DFT results

According to PBEsol, substitutional B on the Be site (B_{Be}) in wurtzite beryllium monoxide (P6₃mc, #186) (charge +1) has a B self-force constant along the softest principal axis of 27.5 eV/Å², a middle eigenvalue of the on-site force-constant matrix of B of 28.3 eV/Å² and a maximum principal value of the onsite force-constant tensor Φii of the boron atom of 28.3 eV/Å². At the optB88-vdW//rev-vdW-DF2 level, the reaction Rh(C2H4)2(Cp)* → Rh(C2H4)(Cp)* + C2H4* on Al/Rh-terminated RhAl(110) (remark: the same calculation in rev-vdW-DF2 missed its lab check; only an estimate, as no saddle converged) shows an activation energy (Ea) relative to the adsorbed reactant state of 1.42 eV and an apparent activation barrier, referenced to the gas-phase reactant of 0.57 eV. At the r2SCAN+rVV10 level, atomic sulfur on clean p(2×2)-reconstructed Si(100) with asymmetric dimers (coverage 0.85 per nm²) shows a surface deformation energy of 0.27 eV, a ΔE_int of the deformed adsorbate and slab of -5.25 eV, a nonlocal correlation contribution to the adsorption energy (dispersion) of -0.11 eV, an adsorption ΔZPE of 0.05 eV and a largest harmonic wavenumber of the adsorbed species of 575 cm-1. According to r2SCAN+rVV10 in VASP, SF₆ on amorphous SiO₂ with 4.1 Si-CH₃ groups/nm² (coverage 0.69 per nm², intact) (remark: not checked against measurements; one small patch, and a learned potential made the glass) has an E_slab+ads − E_slab − E_ads,free of -0.39 eV. According to r2SCAN+rVV10, Mg-doped 180° (010) domain wall (Mg on the Zr site) in the polar orthorhombic Pca2_1 phase of ZrO₂ (with the tetragonal pattern reversed and the polar layers in register, which is locally Pbca, charge -2, defect at (0, 0, 0) of the non-polar parent's cell, one defect per 54 Å² of wall, wall moving with oxygen crossing the cation plane) (remark: not checked against measurements) has a pristine-wall migration barrier for the same area of wall of 0.656 eV. According to rev-vdW-DF2, SiH₄(a) → SiH₃(a) + H(a) on the Mo(110) surface with a preadsorbed fluorine density of 7.1 atoms/nm² (1.12 nm² cell) (remark: this method missed its lab check on clean surfaces' barriers; the layer rearranges into a higher form than its reference, and a lower one may exist; an adsorbed state may be short-lived) has a reverse Ea relative to isolated adsorbed products of 0.25 eV. At the r2SCAN+rVV10 level, the reaction HfCp(NMe2)3 → C11H22HfN3* + H* (by C-H scission; HfCp(NMe2)3 = (cyclopentadienyl)tris(dimethylamido)hafnium) at a full inhibitor layer of trichloro(propyl)silane (bound by Si(nPr)Cl3 → SiC3H7Cl2* + Cl*; 2.0 per nm²) on bare Cu(111) (1.48 nm² cell) (remark: the inhibitors move aside, over an unknown barrier) shows a d(C–H) of the reacting pair at the TS of 1.78 Å, a d(H–Cu) of the reacting pair at the TS of 1.76 Å and a d(C–Cu) of the reacting pair at the TS of 3.22 Å. At the r2SCAN+rVV10 level, the reaction MoOF4 → MoOF3* + F* on amorphous TiO2 with 4.1 OH per nm² (1.46 nm² cell) (remark: one patch of a glass that a learned potential made) shows a length of the new Mo-O bond in the product of 1.93 Å and a length of the new F-Ti bond in the product of 1.77 Å.